DFT results

1. ZrTaC2 in #166: DFT (PBEsol) density 10.47 g/cm³, energy above competing phases -18 meV/atom, states at Fermi level 0.28 per eV per atom
2. TaNb8Te(1 0 0) surface in #14, slab: large: DFT (r2SCAN) adsorption energy of H by r2SCAN -0.58 eV, adsorption energy of Cl by r2SCAN -0.66 eV, adsorption energy of H less that of Cl by r2SCAN 0.08 eV
3. Co2NiAl3 in #164: DFT (r2SCAN) density 6.15 g/cm³, energy above competing phases 5 meV/atom, cohesive energy 4.73 eV/atom, states at Fermi level 0.28 per eV per atom
4. W2Co5Ni in #38: DFT (r2SCAN) magnetic moment 0.00 μB per atom
5. YAgTe2 in #113: r2SCANh magnetic moment 0.00 μB per atom
6. Ca13Pb2Ti15Tc2O48(0 1 -1) surface in #1: DFT (r2SCAN) (remark: perhaps lowered by a distortion) surface energy 1.22 J/m²
7. B-V2O5 in C2/c, (111) surface, on: anion: r2SCAN+rVV10 adsorption energy of H on an anion -1.07 eV
8. AgCu5Pt6O12 in #10: DFT (r2SCAN) bulk modulus 175 GPa
9. Ge5Te2S8 in #81: DFT (r2SCAN) shear modulus 5 GPa, Young's modulus 12 GPa
10. AgCuGaAlS4(2 1 1) surface in #82: r2SCAN+rVV10 surface energy 0.80 J/m²
11. zinc silicon phosphide in #29, temperature: 300, carriers: electrons, doping: 19: DFT (r2SCAN) share of polar phonons in the pure crystal's scattering of electrons at 300 K 80 %, rate at which polar phonons scatter electrons in the pure crystal at 300 K 8.3 per ps, electronic permittivity, as AMSET was given it 9.5, static permittivity, as AMSET was given it 11.2, polar phonon's effective energy 48 meV, longitudinal modulus, as AMSET was given it 172 GPa
12. SiS2 in I41/acd: DFT (r2SCAN) density 2.15 g/cm³, energy above competing phases 11 meV/atom, cohesive energy 4.28 eV/atom; vs measured: SiS2 (Ibam): cohesive energy 4.21 eV per atom (heats of formation); SiS2 (orthorhombic, Ibam): density 2.02 g/cm³